DFT results

| Compound | System | Method | Remark | Result |
|---|---|---|---|---|
| bare Mo(110) | Mo(CO)6 adsorbed on a full inhibitor layer of iodoethane (bound by EtI → C2H5* + I*; 2.6 per nm²), less one molecule per cell,, 1.54 nm² cell, gas at 10 Pa | transition-state theory on rev-vdW-DF2//r2SCAN+rVV10 | not checked against measurements; it binds more strongly between the inhibitors; with estimated vibrations | log10 of the equilibrium fractional coverage by the intact molecule, ignoring reactions (250 °C) -10.3 |
| α-cristobalite SiO₂(101) slab terminated by single silanols at a coverage of 4.9 nm⁻² | reaction Mo(CO)6 → Mo(CO)5* + CO, 1.63 nm² cell | rev-vdW-DF2//r2SCAN+rVV10 | r2SCAN+rVV10 missed its lab check on barriers | activation barrier (from the adsorbed state) 1.33 eV; transition-state energy (relative to the separated reactants) 0.90 eV |
| bare Pt(111) | reaction MoCl5 → MoCl4* + Cl* at a full inhibitor layer of pyridine (bound by pyridine → C5H4N* + ½ H2; 4.2 per nm²), 1.67 nm² cell | optB88-vdW//r2SCAN+rVV10 | not checked against measurements | transition-state energy (relative to the separated reactants) -0.90 eV; shift of the transition-state energy by the inhibitor (inhibited less uninhibited surface, each at its best site) 1.45 eV |
| bare TiN(100) | reaction Ru(tmm)(CO)3 → Ru(tmm)(CO)2* + CO* (Ru(tmm)(CO)3 = tricarbonyl(trimethylenemethane)ruthenium) at a full inhibitor layer of dichlorodimethylsilane (bound by SiMe2Cl2 → SiC2H6Cl* + Cl*; 1.7 per nm²), less one molecule per cell,, 1.78 nm² cell, gas at 10 Pa | transition-state theory on optB88-vdW//r2SCAN+rVV10 | not checked against measurements; from a constrained structure, not a true saddle; its electronic state is in doubt; the product can fall back, so it assumes a further step that takes 1 s; with estimated vibrations | log10 of the net rate per site in s⁻¹, ignoring competing reactions (150 °C) -10.2; log10 of the net rate per site in s⁻¹, ignoring competing reactions (250 °C) -10.9; log10 of the net rate per site in s⁻¹, ignoring competing reactions (350 °C) -11.3 |
| amorphous MoO3 with 4.1 OH per nm² (a model of molybdenum's native oxide) | tricarbonyl(trimethylenemethane)ruthenium adsorbed on a full inhibitor layer of butylphosphonic acid (bound by BuPO3H2 + OH* → PC4H10O3* + H2O; 3.4 per nm²), 1.46 nm² cell | transition-state theory on r2SCAN+rVV10 | not checked against measurements; one patch of a glass that a learned potential made; with estimated vibrations | log10 of the rate constant of molecular desorption in s⁻¹ (150 °C) 12.4 |
| unpassivated (010)-oriented NiSi (Pnma axes, with b the smallest lattice constant) | reaction Ru(EtCp)2 → Ru(EtCp)* + EtCp* (Ru(EtCp)2 = bis(ethylcyclopentadienyl)ruthenium) at a full inhibitor layer of butanethiol (bound by BuSH → C4H9S* + H*; 4.4 per nm²), less one molecule per cell,, 1.13 nm² cell | rev-vdW-DF2//r2SCAN+rVV10 | not checked against measurements; from a constrained structure, not a true saddle; the reference layer relaxed to a lower form; the slab has a lower form | transition-state energy (relative to the separated reactants) 3.85 eV; activation barrier (from the adsorbed state) 4.43 eV; shift of the transition-state energy by the inhibitor (inhibited less uninhibited surface, each at its best site) 5.36 eV |
| hydroxylated m-ZrO₂(-111) surface (4.5 bridging OH/nm²) | reaction Zr(NMe2)4 → Zr(NMe2)3* + NMe2* (Zr(NMe2)4 = tetrakis(dimethylamido)zirconium) at a full inhibitor layer of butanethiol (bound by BuSH + OH* → C4H9S* + H2O; 3.0 per nm²), less one molecule per cell,, 1.33 nm² cell | ωB97M-V//r2SCAN+rVV10 | not checked against measurements; in the adsorbed product the ligand only bridges to the surface | reaction energy (from the separated reactants to the adsorbed products) -2.39 eV |
| NH₂/NH-terminated amorphous Si₃N₄ (4.3 NH₂/nm², 4.3 NH/nm²) | reaction N-H* + Ru(EtCp)2 → N-Ru(EtCp)* + EtCpH (Ru(EtCp)2 = bis(ethylcyclopentadienyl)ruthenium) at a full inhibitor layer of 1,2-ethanedithiol (bound by ethanedithiol + NH2* → C2H5S2* + NH3; 3.4 per nm²), 1.16 nm² cell, gas at 10 Pa | transition-state theory on ωB97M-V//r2SCAN+rVV10 | not checked against measurements; an unconfirmed saddle; crowded by its periodic images; its edge-sharing tetrahedra may be unusually reactive; one patch of a glass that a learned potential made; the reference layer relaxed to a lower form; the separated products may be too high; the slab has a lower form; with estimated vibrations | log10 of the net rate per site in s⁻¹, ignoring competing reactions (150 °C) -37.7; log10 of the net rate per site in s⁻¹, ignoring competing reactions (250 °C) -30.8; log10 of the net rate per site in s⁻¹, ignoring competing reactions (350 °C) -26.1 |